Crystal; Space group; Method; Remark; Result
SrGeCl6; No. 225; BEEF-vdW; -; ν_H 0.336
NiRbAsF6; No. 143; CHGNet 0.3.0 (machine-learned potential); doubtful; min. optical phonon freq. at Γ (imag. as negative) 58.92 cm-1